Computed values

AlN, Ir_Al center, charge -1, spin 3/2, about C3v symmetry, nucleus: Ir with 4 N at 2.10 to 2.14 Å, part of the defect and with the most spin / DD-PBE0 on HSE06 geometries (remark: transition-metal guests' couplings missed their lab check; the orbital term is left out, and may be large; the isotropic part lacks core polarization) / anisotropic ¹⁹³Ir hyperfine constant b (A∥ = a + 2b) 1.36 MHz
gaseous ScCp2Br⁻, doublet, anion of: bromobis(cyclopentadienyl)scandium / ωB97X-D3(BJ) / minimum center–ligand bond length r(Sc–C) 2.476 Å / longest Sc–C distance from the central atom to a ligand 2.533 Å / distance between Sc and Br 2.649 Å / minimum bromine–scandium–cyclopentadienyl angle 111 deg / Br-Sc-Cp angle (max.) 114 deg / Cg–Sc–Cg angle (Cg = Cp ring centroid) 135 deg
anatase (O₂Ti), interstitial N diffusion, path: the lowest for long-range travel within one plane, charge -1 / DFT-PBEsol (remark: not checked against measurements) / minimum eigenvalue of ΔP_ij = P_ij(saddle) − ⟨P_ij(ground state)⟩, averaged over orientations, P being the elastic dipole tensor (positive for expansion) -5.3 eV / middle principal value of the elastic dipole difference between the transition state and the orientational average of the ground state, positive for expansion -1.1 eV / max. principal value of the migration dipole tensor, transition state minus orientational average of the ground state (> 0 for expansion) 2.8 eV
cubic W (space group Pm-3n), Sb diffusion via vacancies, substitutional on the W site, paired with V_W / RPBE on r²SCAN geometries (remark: not checked against measurements) / migration barrier in all three dimensions 3.46 eV / E_saddle,max (solute hops) − E_min (solute–vacancy pair) 1.30 eV / vacancy–solute binding energy, positive for attraction 1.13 eV